Simulation summary

| compound | system | theory | remark | d(Ca–C) for the 4 closest C atoms [Å] | force constant k of the Ca–C stretch (4 nearest C atoms) [eV/Å²] |
|---|---|---|---|---|---|
| 3C-SiC | calcium substituting for silicon (Ca_Si), charge state +1, 3 unpaired electrons | DFT-PBEsol | from a small supercell, whose images affect the defect strongly | 2.25 | 7.1 |